First-principles data

manganese palladium phosphide MnPdP (P4/nmm), (100) slab, 7.3 Å thick film by PBEsol+DMFT => maximum PM-phase persistent d-shell moment 3.561 μ_B, largest instantaneous d-shell moment m_inst 3.706 μ_B
V2CS (R-3m), (11-20) slab, 6.1 Å thick film by PBEsol+DMFT => maximum PM-phase persistent d-shell moment 0.662 μ_B, largest instantaneous d-shell moment m_inst 1.937 μ_B, quasiparticle mass enhancement 1.545